Formula & Symmetry & Case & Theory & Remark & Surface energy [J/m2] \\
\hline
(111) cubic EuTl$_3$ surface & Pm$\bar{3}$m & 8.2 Å thin film & LDA & doubtful: it includes the strain energy of another functional's geometry & 0.71 \\
(010) monoclinic Rb$_2$Li$_2$PbO$_4$ surface & C2/m & 6.9 Å thin film & LDA & doubtful: it includes the strain energy of another functional's geometry & 1.09 \\
(001) tetragonal RhCu surface & I4$_1$/amd & 11.1 Å thin film & PBEsol & - & 2.43 \\
(100) orthorhombic Ca$_2$Pd$_2$Cu surface & Fdd2 & 7.2 Å thin film & r2SCAN & - & 1.11 \\
(100) tetragonal Ti$_2$TaNi$_2$Al$_5$ surface & P4/mbm & 12.9 Å thin film & HSE06 & doubtful: it includes the strain energy of another functional's geometry & 1.61 \\
(100) orthorhombic Mn$_3$Al$_2$B$_2$ surface & Cmmm & 5.7 Å thin film & PET-OMat-S (machine-learned potential) & doubtful: the cells may differ in a second way, such as a distortion that only some of them made, so their differences needn't come from the stated change & 2.57 \\
(100) tetragonal IrAu$_2$Zn$_5$ surface & I4/mmm & 8.0 Å thin film & MACE-MPA-0 (machine-learned potential) & doubtful: the cells may differ in a second way, such as a distortion that only some of them made, so their differences needn't come from the stated change & 1.01 \\
(100) orthorhombic IrGe surface & Pnma & 8.3 Å thin film & PET-OMat-S (machine-learned potential) & - & 1.92 \\
(11$\bar{2}$0) rhombohedral Ba$_2$AuCu surface & R3m & 6.8 Å thin film & HSE06 & doubtful: it includes the strain energy of another functional's geometry & 0.48 \\
Sr2Ca2Mg & I4/mmm & (110) surface, 14.7 Å film & LDA & doubtful: it includes the strain energy of another functional's geometry & 0.47 \\
(110) orthorhombic Fe$_3$PtPd$_2$ surface & Pmmm & 4.3 Å thin film & HSE06 & doubtful: it includes the strain energy of another functional's geometry & 1.58 \\
(11$\bar{2}$0) rhombohedral Cd$_4$ZnS$_5$ surface & R3m & 6.1 Å thin film & HSE06 & - & 0.42 \\
(010) monoclinic Mg$_2$CdZnSe$_4$ surface & Cm & 4.2 Å thin film & MACE-MPA-0 (machine-learned potential) & - & 0.28 \\
(110) tetragonal Ru$_2$AlSi surface & P4/mmm & 4.1 Å thin film & r2SCAN & - & 2.41 \\
(10$\bar{1}$1) trigonal U$_2$PN$_2$ surface & P$\bar{3}$m1 & 5.8 Å thin film & PBEsol+SOC & - & 2.07 \\
(10$\bar{1}$0) trigonal PtNi$_2$Al$_3$ surface & P$\bar{3}$m1 & 3.6 Å thin film & HISS & doubtful: it includes the strain energy of another functional's geometry & 2.09 \\
(100) tetragonal NaLaTiO$_4$ surface & P4/nmm & 3.7 Å thin film & r2SCAN & - & 0.82 \\
(11$\bar{2}$0) rhombohedral YAuO$_2$ surface & R$\bar{3}$m & 12.4 Å thin film & MACE-MPA-0 (machine-learned potential) & - & 1.02 \\
V8Mo4Cr & C2/m & (110) surface, 7.6 Å film & r²SCAN+rVV10 & - & 3.48 \\
(100) tetragonal GdMn$_2$Si$_2$ surface & I4/mmm & 3.9 Å thin film & r2SCAN & - & 1.72 \\
(11$\bar{2}$0) epsilon-nickel nitride surface & - & 6.8 Å thin film & HSE06 & doubtful: it includes the strain energy of another functional's geometry & 1.88 \\
(100) tetragonal Cu$_3$SbTe$_4$ surface & I$\bar{4}$2m & 15.1 Å thin film & LDA & doubtful: it includes the strain energy of another functional's geometry & 0.61 \\
(11$\bar{2}$0) hexagonal TiIrPt surface & P6$_3$/mmc & 8.7 Å thin film & LDA & doubtful: it includes the strain energy of another functional's geometry & 2.34 \\
(010) monoclinic Bi$_4$S$_5$Se surface & C2/m & 6.1 Å thin film & PBEsol+D3 & doubtful: it includes the strain energy of another functional's geometry & 0.54 \\